First-principles data

vacuum-separated HfO$_2$ (010) slab containing 6 cation planes and constructed from the antipolar orthorhombic structure (space group Pbca), reference cell for hkl: 10.0 × 5.2 × 5.0 Å, O → NH substitutions per face: 2 per 50 Å² by r2SCAN+rVV10 (remark: not checked against measurements) -> diagonal component of the surface stress tensor along the 5.04 Å cell edge (tension positive) -3.03 N/m, surface stress perpendicular to the 5.04 Å cell edge (tensile positive) -4.99 N/m, absolute shear surface stress along the 5.04 Å lattice vector 0.15 N/m